First-principles data

We ran PET-MAD (a learned potential) on the Ru (10$\bar{1}$4) GB (configuration 2, 5× supercell) with a vacancy at its compressed site and found that its segregation energy per point defect is -1.31 eV, its grain-boundary energy γ$_{GB}$ is 1.69 J m-2 and its GB excess volume is 0.240 Å.
We ran r²SCAN (our DFT code, on a learned potential's structure, coarse mesh) on a (21-30) grain boundary in Ru with C in hole 1 and found that its segregation energy per point defect is -1.51 eV and its grain-boundary energy γ$_{GB}$ is 1.11 J m-2.
When the Ga-on-Ge substitutional defect in the amorphous Ti$_{0.50}$(Si,Ge)0.50 overlayer on Si$_{0.5}$Ge$_{0.5}$ (contact sample 3, site 13, neighbouring atoms: 8 Ti and 1 Si) is calculated with a tunnelling model on HSE06 (VASP, unrelaxed), the log10(contact resistivity in ohm-cm²) is -8.75.
We ran r2SCAN on the Σ17(530) Cu GB with C_i at site 2 and O_Cu at the tight site and found that its segregation energy per point defect is -0.96 eV, its grain-boundary energy γ$_{GB}$ is 0.115 J m-2, its GB excess volume is 0.563 Å and its resistance-area product is 0.7139 fΩ m².
When an amorphous Ti$_{0.62}$(Si,Ge)0.38 contact on Si$_{0.5}$Ge$_{0.5}$ (sample 1) with the Ge atom at site 1 of layer 1 (coordinated to 1 Ti, 1 Ge and 3 Si) replaced by Sb is calculated with PET-MAD (a learned potential, unrelaxed), the impurity segregation energy from the bulk is -0.546 eV.
We ran PET-MAD (a learned potential) on O/Re(1 ML)/Pd/Au(111) and found that its O adsorption energy at 1/4 ML coverage is -5.73 eV, its differential O chemisorption energy (1/4 → 1/2 ML) is -5.06 eV, its differential O adsorption energy from 1/2 to 1 ML is -3.13 eV and its out-of-plane O vibration frequency at 1/4 monolayer is 379 cm⁻¹.
When a-Ti$_{0.50}$Si$_{0.50}$/Si interface model 9 with Al_Si in plane 4 (site 4, 4 Si in the first shell) is calculated with HSE06 with spin–orbit coupling, the impurity segregation energy from the bulk is -1.22 eV and the Φ$_{Bn}$ shift is 0.660 eV.
We ran PET-MAD (a learned potential) on O/Tc(1 ML)/Pt/Pd(111) and found that its O adsorption energy at 1/4 ML coverage is -4.74 eV, its differential O chemisorption energy (1/4 → 1/2 ML) is -4.34 eV, its differential O adsorption energy from 1/2 to 1 ML is -3.86 eV and its out-of-plane O vibration frequency at 1/4 monolayer is 502 cm⁻¹.